compound  symmetry  case  theory  result
wurtzite aluminum nitride  -  complex of Sc on the Al site and Li on the Al site, charge -1, spin 1/2, about Cs symmetry, nucleus: N with 4 Al at 1.89 to 1.91 Å, 2.89 Å from the atom with the most spin, mean of 2 alike  HSE06  isotropic ¹⁴N hyperfine coupling a 3.68 MHz; axial ¹⁴N hyperfine coupling b (A∥ = a + 2b) 2.35 MHz; quadrupole coupling eQVzz/h of ¹⁴N -0.14 MHz; field-gradient asymmetry η 0.89; net spin on the atom (in its Voronoi cell) 0.040 electrons; net s spin on the atom (in its PAW sphere) 0.002 electrons
wurtzite GaN  P63mc  Cd on Ga's site next to P on N's site, charge 0, spin 1/2, about Cs symmetry, nucleus: N with 3 Ga at 1.90 to 1.92 Å and 1 Cd at 2.13 Å, 3.46 Å from the atom with the most spin, mean of 3 alike  HSE06  isotropic ¹⁴N hyperfine coupling a 4.64 MHz; axial ¹⁴N hyperfine coupling b (A∥ = a + 2b) 3.81 MHz; quadrupole coupling eQVzz/h of ¹⁴N -0.57 MHz; field-gradient asymmetry η 0.47; net spin on the atom (in its Voronoi cell) 0.069 electrons; net s spin on the atom (in its PAW sphere) 0.003 electrons
hexagonal boron nitride  -  Mg on the B site, at the measured lattice, charge +1, spin 1, about C3v symmetry, nucleus: N with 2 B at 1.43 Å and 1 Mg at 1.99 Å, with the most spin, mean of 3 alike  PBEsol on HSE06 geometries  isotropic ¹⁴N hyperfine coupling a 17.5 MHz; axial ¹⁴N hyperfine coupling b (A∥ = a + 2b) 12.1 MHz; quadrupole coupling eQVzz/h of ¹⁴N 2.42 MHz; net spin on the atom (in its Voronoi cell) 0.481 electrons